When an In atom (neighbours O at 1.99, 2.02, 2.09 and 2.16 Å; nearest metal In at 3.04 Å; 2.07 Å from the defect) at an O vacancy (charge +2; the missing O was bonded to 4 In; nearest metals In at 2.1 Å, In at 2.3 Å, In at 2.3 Å, In at 2.6 Å and Zn at 3.0 Å) in amorphous In-Zn oxide (In:Zn = 1:1) is calculated with r2SCAN ΔSCF (remark: not checked against measurements; a learned potential made the glass; without the cell's charged background, about 0.2 eV higher per unit of positive charge), the core-level In 3d binding-energy shift (relative to its element's mean in the defect-free film) is 0.32 eV.
We ran PBE0-D3(BJ)//ωB97X-D3(BJ) on the gas-phase dissociative ionization e⁻ + Al2Me6 → AlMe3⁺ + AlMe3 + 2 e⁻ (remark: not checked against measurements) and found that its thermochemical threshold energy at 0 K is 9.70 eV.
We ran ωB97M-V//ωB97X-D3(BJ) on the gas-phase ligand exchange SiH3N(CH3)2 + Al(C2H5)3 → SiH3CH2CH3 + Al(N(CH3)2)(C2H5)2 and found that its Eckart tunneling factor at the highest transition state (100 °C) is 1, its Eckart tunneling factor at the highest transition state (200 °C) is 1, its Eckart tunneling factor at the highest transition state (300 °C) is 1 and its Eckart tunneling factor at the highest transition state (400 °C) is 1.
We ran detailed balance with unit sticking on rev-vdW-DF2 on CH2NH(ads) on Cu(111) (remark: this method missed its lab check on binding energies) and found that its log10 of the desorption rate constant in s⁻¹ (200 °C) is 8.8, its log10 of the desorption rate constant in s⁻¹ (300 °C) is 10.0 and its log10 of the desorption rate constant in s⁻¹ (400 °C) is 10.8.